First-principles data

| Crystal | Space group | System | Functional | Remark | Result |
|---|---|---|---|---|---|
| La3FeC3 | Cmcm | - | DFT (PBEsol) | - | electronic density of states near the Fermi level (within about 0.4 eV) 0.647 states/eV per atom; spin polarization P close to the Fermi level -0.34 %; VRH shear modulus G 23.02 GPa; VRH Young's modulus 63.96 GPa; maximum local spin moment 0.371 μ_B; νH 0.389 |
| orthorhombic ScPtAl | Pnma | neutral interstitial aluminum, calculated in a cell of 24 atoms | MS-B86bl | - | electronic density of states near the Fermi level (within about 0.4 eV) 0.503 states/eV per atom |
| trigonal Ga5AlN3As3 | P31m | tin atom occupying an arsenic lattice site (next to 1 Al and 3 Ga), 1/9 substitution | hybrid DFT (HSE06) | - | electronic density of states near the Fermi level (within about 0.4 eV) 0.121 states/eV per atom |
| CrB-type nickel monoboride | - | - | r2SCAN-L | - | electronic density of states near the Fermi level (within about 0.4 eV) 0.311 states/eV per atom |
| monoclinic PtNi3Si4 | P21/m | tin atom occupying a silicon lattice site (next to 6 Ni and 2 Si), 1/16 substitution | HISS | - | electronic density of states near the Fermi level (within about 0.4 eV) 0.189 states/eV per atom |
| A15 Ti3Ir | - | - | vdW-DF | - | electronic density of states near the Fermi level (within about 0.4 eV) 1.365 states/eV per atom |
| triclinic Ti2Co3NiSi3Ge | P1 | - | r2SCAN+rVV10 | - | electronic density of states near the Fermi level (within about 0.4 eV) 0.631 states/eV per atom; mixing energy relative to Ti2Co3NiSi4 and Ti2Co3NiGe4 in the C222 structure 1.290 meV/atom |
| YIr4Ga6 | I-42m | - | DFT (LDA) | - | electronic density of states near the Fermi level (within about 0.4 eV) 0.521 states/eV per atom |
| L12 Pt3Ag | Pm-3m | vanadium atom occupying a silver lattice site, 1/8 substitution | SG4 | - | electronic density of states near the Fermi level (within about 0.4 eV) 0.901 states/eV per atom |
| monoclinic Zr6FeZn | C2/m | - | HISS | - | electronic density of states near the Fermi level (within about 0.4 eV) 0.690 states/eV per atom; spin polarization P close to the Fermi level 5.31 %; maximum local spin moment 2.918 μ_B |
| rock-salt cadmium(II) selenide | - | silicon atom occupying a selenium lattice site, 1/16 substitution | DFT (r2SCAN) | doubtful: the average over energy may be far from the value at the Fermi level itself, and can even change the other way | electronic density of states near the Fermi level (within about 0.4 eV) 0.251 states/eV per atom |
| tetragonal FeCoPd2P2 | P-4m2 | antimony atom occupying a phosphorus lattice site, 1/8 substitution | DFT (PBEsol) | - | electronic density of states near the Fermi level (within about 0.4 eV) 0.681 states/eV per atom |
| delta-Pd2Al3 | P-3m1 | calcium atom occupying a palladium lattice site, 1/18 substitution | r2SCAN+SOC | - | electronic density of states near the Fermi level (within about 0.4 eV) 0.235 states/eV per atom |
| orthorhombic YSc5Rh3Pd3 | Imm2 | - | DFT (r2SCAN) | - | electronic density of states near the Fermi level (within about 0.4 eV) 0.553 states/eV per atom; VRH shear modulus G 36.90 GPa; VRH Young's modulus 101.0 GPa; mixing energy relative to Sc2RhPd and Y2RhPd in the Fm-3m structure 16.23 meV/atom; νH 0.368; aggregate compressional wave velocity VP 4.911 km s⁻¹ |
| tetragonal TiTaMo2 | P4/mmm | vanadium atom occupying a tantalum lattice site, 1/8 substitution | hybrid DFT (HSE06) | - | electronic density of states near the Fermi level (within about 0.4 eV) 0.970 states/eV per atom |
| monoclinic Pt4Ni3Ga | C2/m | neutral nickel monovacancy (next to 4 Ni and 8 Pt), calculated in a cell of 32 atoms | SOGGA | - | electronic density of states near the Fermi level (within about 0.4 eV) 1.149 states/eV per atom; spin polarization P close to the Fermi level -28.86 %; total magnetization of the cell 8.892 μ_B; maximum local spin moment 0.707 μ_B |
| monoclinic Ba2AgB2O6 | C2/m | neutral oxygen monovacancy (site 1 of 2), calculated in a cell of 66 atoms | hybrid DFT (HSE06) | - | electronic density of states near the Fermi level (within about 0.4 eV) 0.096 states/eV per atom |
| orthorhombic ordered Hf0.5Ti0.5Pd2 | Cmmm | - | LAK | - | electronic density of states near the Fermi level (within about 0.4 eV) 0.550 states/eV per atom |
| cubic NbCo4Cu | F-43m | - | hybrid DFT (HSE06) | - | electronic density of states near the Fermi level (within about 0.4 eV) 0.505 states/eV per atom; spin polarization P close to the Fermi level -36.61 %; maximum local spin moment 1.978 μ_B |
| hexagonal LaPt6Ge3Si | P-6m2 | - | hybrid DFT (HSE06) | - | electronic density of states near the Fermi level (within about 0.4 eV) 0.293 states/eV per atom |
| PdIn3 | Cmcm | - | WC | - | electronic density of states near the Fermi level (within about 0.4 eV) 0.359 states/eV per atom |
| tetragonal trititanium aluminide | I4/mmm | neutral aluminum monovacancy, calculated in a cell of 36 atoms | hybrid DFT (HSE06) | - | electronic density of states near the Fermi level (within about 0.4 eV) 0.706 states/eV per atom |
| tetragonal Fe3Al4 | I4/mmm | chromium atom occupying an iron lattice site (9-fold site), 1/15 substitution | DFT (r2SCAN) | doubtful | electronic density of states near the Fermi level (within about 0.4 eV) 0.370 states/eV per atom; spin polarization P close to the Fermi level 3.76 %; total magnetization of the cell 15.45 μ_B; maximum local spin moment 2.412 μ_B |
| TiWB2 | Pmc21 | - | DFT (LDA) | - | electronic density of states near the Fermi level (within about 0.4 eV) 0.219 states/eV per atom |
| Ru5Rh | R32 | neutral C interstitial, 24-atom cell | DFT (r2SCAN) | - | electronic density of states near the Fermi level (within about 0.4 eV) 0.852 states/eV per atom |
| trigonal Sr3HfV2O9 | P-3m1 | - | DFT (r2SCAN) | - | electronic density of states near the Fermi level (within about 0.4 eV) 0.205 states/eV per atom; spin polarization P close to the Fermi level 98.28 %; maximum local spin moment 0.881 μ_B |
| Zr4Co7Ge6 | Im-3m | Ir substituting for Co (6-fold site), 1 in 14 | HISS | - | electronic density of states near the Fermi level (within about 0.4 eV) 0.367 states/eV per atom |
| monoclinic Ti5Zn2Ga5 | C2/m | neutral titanium monovacancy (next to 6 Ga, 2 Ti and 4 Zn), calculated in a cell of 36 atoms | hybrid DFT (HSE06) | - | electronic density of states near the Fermi level (within about 0.4 eV) 0.419 states/eV per atom |
| monoclinic YPd8Ga4 | C2/m | neutral interstitial palladium, calculated in a cell of 26 atoms | mBEEF | - | electronic density of states near the Fermi level (within about 0.4 eV) 0.363 states/eV per atom |
| BaRuPF | P4/nmm | - | OFR2 | doubtful | electronic density of states near the Fermi level (within about 0.4 eV) 0.297 states/eV per atom |
| orthorhombic Au2Ag5Al | Pbam | - | DFT (r2SCAN) | - | electronic density of states near the Fermi level (within about 0.4 eV) 0.273 states/eV per atom |
| Ba5NbN4F2 | Amm2 | C substituting for N (4-fold site), 1 in 16 | HISS | - | electronic density of states near the Fermi level (within about 0.4 eV) 0.161 states/eV per atom |